Calculated properties

WPt2Cu (P4/mmm), -0.75% biaxial strain in the (100) plane; EAM (force field) (remark: without LO-TO splitting); top zone-centre optical mode: 202 cm⁻¹
PbZnSeTe (Cc); LDA (remark: without LO-TO splitting); top zone-centre optical mode: 218 cm⁻¹
MgGa2SnAs4 (I-42m); GGA-PBEsol (remark: without LO-TO splitting); top zone-centre optical mode: 319 cm⁻¹
Ag2Ga2SeSTe2 (P1); HSE (remark: without LO-TO splitting); top zone-centre optical mode: 325 cm⁻¹